Calculations on tetragonal CsCuF3(100) surface (I4/mcm, No. 140) (d_slab = 9.7 Å) with PBEsol yield a surface energy γ of 0.23 J m⁻². With HSE06, we obtain for rhombohedral Zr2Mo2C3(11-20) surface (R3m, No. 160) (d_slab = 7.9 Å) (remark: doubtful: it includes the strain energy of another functional's geometry) a surface energy γ of 2.60 J m⁻². With LDA, we obtain for the (111) surface of Mg2C (Fm-3m) (9.4 Å film) a surface energy γ of 0.94 J m⁻². With PBEsol, we obtain for cubic RhCoAl2(110) surface (Fm-3m, No. 225) (d_slab = 16.4 Å) a surface energy γ of 2.16 J m⁻². With r2SCAN+rVV10, we obtain for tetragonal Co2Ge(001) surface (P4/nmm, No. 129) (d_slab = 5.8 Å) a surface energy γ of 1.42 J m⁻². Calculations on orthorhombic TaRh2(001) surface (Cmcm, No. 63) (d_slab = 3.9 Å) with r2SCAN yield a surface energy γ of 2.67 J m⁻². With HSE06, we obtain for rhombohedral LaTlSSe(11-20) surface (R3m, No. 160) (d_slab = 6.4 Å) a surface energy γ of 0.63 J m⁻². Calculations on monoclinic Au5Ag2In3(001) surface (C2/c, No. 15) (d_slab = 10.3 Å) with r2SCAN+SOC (remark: doubtful: it includes the strain energy of another functional's geometry) yield a surface energy γ of 0.83 J m⁻². Calculations on orthorhombic TiPdAu2(001) surface (Pmmn, No. 59) (d_slab = 9.9 Å) with EAM (force field) yield a surface energy γ of 1.11 J m⁻². Calculations on hexagonal Sr2Au2PAs(11-20) surface (P-6m2, No. 187) (d_slab = 6.6 Å) with r2SCAN yield a surface energy γ of 0.87 J m⁻². Calculations on orthorhombic Rb2Ni3S4(110) surface (Fmmm, No. 69) (d_slab = 10.0 Å) with WC (remark: doubtful: it includes the strain energy of another functional's geometry) yield a surface energy γ of 0.91 J m⁻². Calculations on trigonal CoPt2Ni2Si4(11-20) surface (P3m1, No. 156) (d_slab = 7.8 Å) with BEEF-vdW (remark: doubtful: it includes the strain energy of another functional's geometry) yield a surface energy γ of 1.42 J m⁻². With HSE06, we obtain for the (010) surface of Ba2AuCu (Amm2) (9.1 Å film) (remark: doubtful: it includes the strain energy of another functional's geometry) a surface energy γ of 0.50 J m⁻². With PBEsol, we obtain for tetragonal Mg4Bi2N(100) surface (I4/mmm, No. 139) (d_slab = 4.3 Å) a surface energy γ of 0.65 J m⁻². With LDA, we obtain for the (100) surface of HfTiCu3 (P4/nmm) (4.8 Å film) (remark: doubtful: it includes the strain energy of another functional's geometry) a surface energy γ of 2.66 J m⁻². With PBEsol, we obtain for the (010) surface of alpha-Li2IrO3 (C2/m) (12.6 Å film) a surface energy γ of 2.55 J m⁻². Calculations on tetragonal NbMo4(100) surface (I4/m, No. 87) (d_slab = 7.1 Å) with SCAN+rVV10 (remark: doubtful: it includes the strain energy of another functional's geometry) yield a surface energy γ of 3.53 J m⁻². With PBEsol, we obtain for the (010) surface of CaAs2 (P21/m) (7.5 Å film) a surface energy γ of 0.73 J m⁻². Calculations on monoclinic Zr3FeCu(100) surface (C2/m, No. 12) (d_slab = 7.8 Å) with r2SCAN yield a surface energy γ of 1.79 J m⁻². Calculations on tetragonal AuGeP2(110) surface (I-42d, No. 122) (d_slab = 3.9 Å) with PBEsol yield a surface energy γ of 0.67 J m⁻². Calculations on monoclinic V3PtN(100) surface (C2/m, No. 12) (d_slab = 4.4 Å) with r2SCAN yield a surface energy γ of 2.66 J m⁻². With PET-OMat-S (machine-learned potential), we obtain for the (100) surface of WTi3C4 (I4/mmm) (8.6 Å film) a surface energy γ of 1.36 J m⁻². With r2SCAN, we obtain for orthorhombic FeCo4Pt5(110) surface (Pmmm, No. 47) (d_slab = 8.6 Å) a surface energy γ of 1.83 J m⁻². Calculations on tetragonal Y5Bi4S(001) surface (I4/m, No. 87) (d_slab = 9.2 Å) with r2SCAN+SOC (remark: doubtful: it includes the strain energy of another functional's geometry) yield a surface energy γ of 0.51 J m⁻². With vdW-DF2, we obtain for tetragonal SrGaN(110) surface (P4/nmm, No. 129) (d_slab = 10.7 Å) (remark: doubtful: it includes the strain energy of another functional's geometry) a surface energy γ of 0.44 J m⁻². With PBEsol, we obtain for orthorhombic La4As2TeS(110) surface (Imma, No. 74) (d_slab = 15.3 Å) a surface energy γ of 0.59 J m⁻². Calculations on the (001) surface of CaAuAl2 (Cmcm) (10.5 Å film) with HSE06 (remark: doubtful: it includes the strain energy of another functional's geometry) yield a surface energy γ of 1.39 J m⁻². With PET-OMat-S (machine-learned potential), we obtain for tetragonal Zr2TiGa2(100) surface (P4/mbm, No. 127) (d_slab = 7.0 Å) a surface energy γ of 1.95 J m⁻². Calculations on the (110) surface of LiHTe (Pmc21) (3.7 Å film) with r2SCAN+D4 (remark: doubtful: it includes the strain energy of another functional's geometry) yield a surface energy γ of 0.21 J m⁻². With PET-OMat-S (machine-learned potential), we obtain for orthorhombic ReFeP(010) surface (Pnma, No. 62) (d_slab = 5.6 Å) a surface energy γ of 2.62 J m⁻². Calculations on trigonal Ta4Al2CN(11-20) surface (P-3m1, No. 164) (d_slab = 4.5 Å) with PBEsol yield a surface energy γ of 2.69 J m⁻². Calculations on tetragonal TiTaNbRh(110) surface (P4mm, No. 99) (d_slab = 6.7 Å) with PET-OMat-S (machine-learned potential) yield a surface energy γ of 2.06 J m⁻².